According to MACE-MPA-0+D3(BJ) (machine-learned potential), AuH₄WNTe₄ (space group I-4) (remark: without LO-TO splitting) has a maximum zone-center phonon frequency (no LO-TO splitting) of 3164 cm-1.